Calculated properties

We ran r2SCAN+rVV10 on NaAt·2H2O (P-1) and found that its O 2p orbital occupancy per atom is 5.0, its occupied O 2p band center relative to the valence band maximum is -4.99 eV, its H 1s orbital occupancy per atom is 0.4, its occupied H 1s band center relative to the valence band maximum is -7.69 eV, its At 6p orbital occupancy per atom is 5.6 and its occupied At 6p band center relative to the valence band maximum is -0.63 eV.
When Sr3PdZn3 (C2/m) is calculated with r²SCAN, the closest Pd–Zn contact distance is 2.60 angstrom, the Zn–Zn nearest-neighbor distance is 2.65 angstrom, the closest Sr–Zn contact distance is 3.18 angstrom and the closest Sr–Pd contact distance is 3.27 angstrom.
We ran r²SCAN on Zr5TiPd4 (P4/mmm) and found that its density of electronic states at ε_F is 0.86 per eV per atom.
When Ba5 Si4 (C2/m) is calculated with r²SCAN, the spectral reflectance R(λ) at 450 nm is 40 %, the spectral reflectance R(λ) at 550 nm is 42 %, the spectral reflectance R(λ) at 633 nm is 41 % and the spectral reflectance R(λ) at 650 nm is 41 %.
We ran r²SCAN on As1 Se5 Y6 (C2/m) and found that its spectral reflectance R(λ) at 450 nm is 8 %, its spectral reflectance R(λ) at 550 nm is 30 %, its spectral reflectance R(λ) at 633 nm is 65 % and its spectral reflectance R(λ) at 650 nm is 69 %.
We ran r²SCAN on niobium dioxyfluoride (NbO2F) (Amm2) and found that its VB1–VB2 splitting is 0.38 eV.
We ran r²SCAN on Rh1 V2 (C2/m) and found that its enthalpy of formation is -0.3 eV atom⁻¹.
When C8H9NO9Zn (P-1) is calculated with r2SCAN+rVV10, the electron effective mass along a direction 11° from [1−10] is 4.9 m0 and the electron effective mass along a direction 14° from [110] is 33 m0.
When B2 Fe1 Ti2 (Cmmm) is calculated with r²SCAN, the net magnetic moment μ is 0.0 Bohr magnetons per atom.
We ran r²SCAN on Ga2 Pd9 Sc1 (P4/mmm) and found that its enthalpy of formation is -0.6 eV atom⁻¹.
When KTbCu2F8 (I422) is calculated with r²SCAN, the closest Cu–F contact distance is 1.89 angstrom, the closest Tb–F contact distance is 2.29 angstrom and the closest K–F contact distance is 2.62 angstrom.
We ran r²SCAN on Ge2 La2 Pt1 (C2/m) and found that its Fermi-level density of states g(E_F) in the presence of SOC is 0.37 per eV per atom.
We ran r²SCAN on Ca1 Cu2 Zn2 (I4/mmm) and found that its abs(C_Q) for Cu is 11.1 MHz, its maximum copper nuclear quadrupole resonance (NQR) frequency is 5.55 MHz, its electric field gradient V_zz at Zn is 0.10 ×10²¹ V/m², its EFG asymmetry (Zn) is 0.00, its abs(C_Q) for Zn is 0.309 MHz and its maximum zinc nuclear quadrupole resonance (NQR) frequency is 0.093 MHz.
We ran r²SCAN on Au3 Mg1 Sc2 (P-3m1) and found that its mean atoms-in-molecules (AIM) charge on Sc is 1.66 e, its mean atoms-in-molecules (AIM) charge on Mg is 1.59 e and its mean atoms-in-molecules (AIM) charge on Au is -1.64 e.
We ran r²SCAN on half-Heusler MgCuSn and found that its real part of the dielectric function at 633 nm is -1.9 and its imaginary part of the relative permittivity at 633 nm is 1.7.
We ran r²SCAN on Y2Rh5InGa2 (P4/mbm) and found that its closest Rh–Ga contact distance is 2.47 angstrom, its closest Rh–In contact distance is 2.79 angstrom and its closest Y–Ga contact distance is 2.80 angstrom.